Simulation summary

DFT (PBEsol) gives ScTiGe in P4/nmm a total magnetic moment per atom of 0.00 Bohr magnetons per atom.
DFT (r2SCAN) predicts that YCu3O4 in Pm-3n has a total magnetic moment per atom of 0.00 Bohr magnetons per atom.
r²SCAN+rVV10 gives GeTa2O6 in P-1 a weighted surface energy γ̄ (Wulff shape) of 0.94 J/m², a largest {hkl} Wulff area fraction of 29 %, an ECS flatness of 1.16, a particle elongation (Gibbs–Wulff construction) of 1.04, a sphericity of the equilibrium crystal shape of 0.90 and a 5 nm particle formation energy of -2.618 eV/atom.
DFT (r2SCAN) predicts that Y2BeO4 in Pnma has a heat of formation of -3.59 eV/atom.
DFT (r2SCAN) predicts that thallous thiocarbonate (Tl2CS3) in C2/c has a high-frequency dielectric constant ε_∞ (r2SCAN) of 7.17.
hybrid DFT (HSE06) predicts that ordered In0.2Ga0.8Sb in Cmc21 has a calculated bandgap of 0.61 eV.
DFT (r2SCAN) predicts that interstitial H in U2Pt2Sn in P42/mnm has a binding energy of a single interstitial H atom of -0.09 eV, a volume change on inserting one H atom of 6.0 Å^3 and a change in the cell's net magnetic moment due to a single hydrogen interstitial of -0.30 Bohr magnetons.
hybrid DFT (HSE06) gives SrNdGaO4 in P21/c (remark: 4f levels left out) a calculated E_g^dir of 5.43 eV and a calculated E_g^SOC of 5.42 eV.
r²SCAN+rVV10 gives hexagonal yttrium sulfofluoride a total magnetic moment per atom of 0.00 Bohr magnetons per atom.
r²SCAN+rVV10 predicts that ordered Ge0.125Si0.875 in P63mc has a cell volume per atom of 20.3 Å3/atom.
DFT (r2SCAN) gives Co4ZnAl3 (110) in Im-3m (no spin) a specific surface energy of 2.47 J/m².
hybrid DFT (HSE06) gives In4P3N9 in P21 a calculated E_g^dir of 2.99 eV, a calculated E_g^SOC of 2.59 eV, a density of 5.36 g cm⁻³ and an energy relative to the most stable decomposition products of 107 meV per atom.
r²SCAN+rVV10 predicts that Ni2Cd3Ge in Fd-3m has a heat of formation of -0.14 eV/atom.
r²SCAN+rVV10 predicts that ScGaHfSe4 in P21/m has a total magnetic moment per atom of 0.00 Bohr magnetons per atom.
DFT (r2SCAN) predicts that Nb2IrB3 in P-3m1 has a total magnetic moment per atom of 0.00 Bohr magnetons per atom.
r²SCAN+U, scaled to measurement predicts that Sr2CaF6 in Immm has a Mn²⁺ emission energy (r2SCAN+U) of 2.37 eV.
DFT (r2SCAN) gives ScInAl2O6 in P-3m1 a cell volume per atom of 10.6 Å3/atom.
r²SCAN+rVV10 predicts that the (100) surface of Ir4Si3As2Te3 in P-1 has a specific surface energy of 1.09 J/m².
r²SCAN+rVV10 gives Cs2ThCl4F2 in C2/m a cell volume per atom of 29.8 Å3/atom.
DFT (r2SCAN) predicts that A15 triniobium germanide (221) has a WF of 3.81 eV.
DFT (r2SCAN) predicts that V2W2O11 in Pnma has a B_0 of 25 GPa.
DFT (r2SCAN) gives ordered W0.5Mo0.5O3 (11-21) in P3 (remark: may be polar) a specific surface energy of 0.81 J/m².
DFT (r2SCAN) gives LiTb6Mg22 in R3m a cell volume per atom of 24.7 Å3/atom.
DFT (r2SCAN) gives Dy2Ru2GaSi3 in P21/m a cell volume per atom of 18.0 Å3/atom.
DFT (r2SCAN) gives Sr6PbGeO2 in R32 a cell volume per atom of 26.7 Å3/atom.
r²SCAN+rVV10 predicts that Fe2TaGa (111) in Fm-3m (no spin) (remark: may be polar) has a specific surface energy of 3.90 J/m².
DFT (r2SCAN) predicts that Y19Hf2N23 in P4/mmm has a heat of formation of -1.84 eV/atom.
r²SCANh gives calcium metatantalate (CaTa2O6) in Pm-3 a calculated E_g^dir of 3.82 eV, a calculated E_g^SOC of 3.69 eV, a density of 7.06 g cm⁻³ and an energy relative to the most stable decomposition products of 89 meV per atom. As measured, CaTa2O6 (phase not stated) has a band gap of 4.0 eV.
hybrid DFT (HSE06) predicts that ZnGaPS in Pmn21 has a calculated bandgap of 2.72 eV.
r²SCAN+rVV10 gives Ta28AgTe4Se4 in Cmmm a heat of formation of -0.22 eV/atom.
r²SCAN+D4 predicts that HfPo4Te in Cmcm has a total magnetic moment per atom of 0.00 Bohr magnetons per atom.
HSE06+D3 predicts that alpha-plumbous oxide has a calculated bandgap of 1.76 eV. Experimentally, PbO (P4/nmm) has a band gap of 1.92 eV (α-PbO litharge, tetragonal).